Simulation summary

formula  symmetry  case  theory  remark  result
CaPt₃B  P4mm, no. 99  O_B, 1 out of 8  r²SCAN  -  lattice constant c 4.874 Å; change in volume per atom -0.367 %
Sn2Ge3SeTe4  R3m  (11-20) surface, 8.7 Å film  r2SCAN+rVV10  -  ionization potential 4.95 eV
NiSbS (nickel antimony sulfide)  P2₁3, no. 198  (001) surface plane, 11.7 Å thick film  GGA-PBEsol  -  density of states within about 0.2 eV of the Fermi level 0.446 states/eV per atom
Rh₇Al₃(110) surface  C2/m, no. 12  7.8 Å thick film  r²SCAN  -  surface energy 2.27 J/m²
Ag₂In₂Sn(101) surface  P4/mbm, no. 127  9.1 Å thick film  GGA-PBEsol  -  calculated band gap 0.00 eV
Ga₃N₂P(010) surface  Cmc2₁, no. 36  8.8 Å thick film  HSE  -  mean distance to the nearest neighbour 1.962 Å; distance between the film's outermost nuclei 7.484 Å; shortest distance between two atoms 1.811 Å
Cs₂BrClF₂  I4mm, no. 107  V_F (q = 0) (next to 1 Cl and 5 Cs), relative to the pure elements, supercell of 30 atoms  AM05  doubtful: it includes the strain energy of another functional's geometry  defect formation energy 2.82 eV
Cd3SnSe4  I-42m  (100) surface, 9.4 Å film  HSE  -  ionization potential 5.62 eV